Simulation summary

Within a mean-field microkinetic model on RPBE//rev-vdW-DF2 (worse than guessing on published processes), thermal ALD of TiSi2 on Si-terminated C49-TiSi2(021) (axes a < c < b) from TiCpCl3, then SiH3N(CH3)2 (doses: 10 Pa for 2 s then 100 Pa for 10 s, with 5 s purges) (remark: this model missed its lab check; the model has no sink for the precursor's carbon, so any that stays limits growth; no growth of TiSi2; that may be false, as this functional puts deposition too far uphill) is found to have a net number of Si atoms deposited per unit area per cycle at 400 °C of 0.024 atoms/nm² and a net number of Ti atoms deposited per unit area per cycle at 400 °C of 0.00 atoms/nm².
AB-type thermal ALD of TiSi (A = TiBr4, B = SiH3N(CH3)2) on Si-terminated TiSi(210) (lattice constants b < c < a) (doses: 10 Pa for 2 s then 100 Pa for 10 s, with 5 s purges) was studied in a mean-field microkinetic model on r2SCAN+rVV10//rev-vdW-DF2 (worse than guessing on published processes) (remark: this model missed its lab check; some by-products' volatility is assumed; saturation is unsure, as dense layers rebuild the surface; no growth of TiSi; that may be false, as this functional puts deposition too far uphill), where its net number of Si atoms deposited per unit area per cycle at 100 °C equals 0.00 atoms/nm², its net number of Ti atoms deposited per unit area per cycle at 100 °C equals 0.00 atoms/nm², its net number of Si atoms deposited per unit area per cycle at 200 °C equals 0.00 atoms/nm² and its net number of Ti atoms deposited per unit area per cycle at 200 °C equals 0.00 atoms/nm².
Within a mean-field microkinetic model on RPBE//rev-vdW-DF2 (worse than guessing on published processes), thermal ALD of Ti5Si3 on Si/Ti-terminated Ti5Si3(0001) from Ti(CH3)Cl3, then SiH3Cl (doses: 10 Pa for 2 s then 100 Pa for 10 s, with 5 s purges) (remark: this model missed its lab check; growth from the precursor alone may be false; the model has no sink for the precursor's carbon, so any that stays limits growth; saturation is unsure, as dense layers rebuild the surface; no growth of Ti5Si3, with solid SiC favoured; that may be false, as this functional puts deposition too far uphill) is found to have a net number of Si atoms deposited per unit area per cycle at 400 °C of 0.00 atoms/nm² and a net number of Ti atoms deposited per unit area per cycle at 400 °C of 0.00 atoms/nm².
an AB-type thermal ALD process for NbSi2 on Si-terminated NbSi2(10-12) (A = Nb(N(CH3)2)5, B = SiH4) (doses: 10 Pa for 2 s then 100 Pa for 10 s, with 5 s purges) was studied in a mean-field microkinetic model on rev-vdW-DF2 (worse than guessing on published processes) (remark: this model missed its lab check; growth from the precursor alone may be false; the model has no sink for the precursor's carbon, so any that stays limits growth; saturation is unsure, as dense layers rebuild the surface; no growth of NbSi2, with solid SiC favoured; that may be false, as this functional puts deposition too far uphill), where its net number of Si atoms deposited per unit area per cycle at 200 °C equals 0.0050 atoms/nm², its net number of Nb atoms deposited per unit area per cycle at 300 °C equals 0.00 atoms/nm² and its net number of Si atoms deposited per unit area per cycle at 300 °C equals 0.0057 atoms/nm².